Computed values

Formula & Space group & Functional & net magnetization [Bohr magnetons per atom] \\
\hline
ordered Sn$_{0.5}$Ge$_{0.5}$Se & R3m, #160 & r2SCAN+rVV10 & 0.00 \\